Q: What does SevenNet-l3i5 (machine-learned potential) give for Ni2AgCuIn2 (P3m1)?
A: The heat of formation is 0.00 eV/atom.

Q: What does MS-B86bl give for CuTaSi2 (#129)?
A: The heat of formation is -0.32 eV/atom.

Task: estimate the hybrid DFT (HSE06) result for NbAu3 (P4/nmm).
Answer: heat of formation -0.02 eV/atom

Q: What does TM give for Hg5S2Se2Te (#160)?
A: The heat of formation is -0.09 eV/atom.

Q: What does DFT-PBEsol give for SnHf2Te3H6 (#8)?
A: The heat of formation is -0.21 eV/atom.

Q: What does LAK give for Ga6P4AsSb (#156) (remark: doubtful: it includes the strain energy of another functional's geometry)?
A: The heat of formation is -0.44 eV/atom.

Task: estimate the hybrid DFT (HSE06) result for InVAsF6 (#143).
Answer: heat of formation -2.35 eV/atom

Task: estimate the PET-OMAD-S (machine-learned potential) result for Ga3AlPBi3 (#25).
Answer: heat of formation 0.00 eV/atom

Q: What does SOGGA give for ordered HgS0.75Se0.25 (#31)?
A: The heat of formation is -0.17 eV/atom.

Task: estimate the optB86b-vdW result for AlSr2BaO (#123).
Answer: heat of formation -1.25 eV/atom

Task: estimate the PET-MAD-S 1.6 (machine-learned potential) result for Zn4Hg2S5Se (#160).
Answer: heat of formation -0.71 eV/atom

Task: estimate the r2SCAN+D3(BJ) result for Tl3GaO4Cl4 (Fmm2).
Answer: heat of formation -1.07 eV/atom

Q: What does DFT (r2SCAN) give for AgRbCs2F4 (#71)?
A: The heat of formation is -2.40 eV/atom.

Task: estimate the rVV10 result for AlGa5As2Sb4 (#156) (remark: doubtful: it includes the strain energy of another functional's geometry).
Answer: heat of formation -0.16 eV/atom

Task: estimate the r2SCAN+D3(BJ) result for Al2S2IBr (#8).
Answer: heat of formation -1.27 eV/atom

Task: estimate the hybrid DFT (HSE06) result for CuNi5B6 (Cm).
Answer: heat of formation 0.01 eV/atom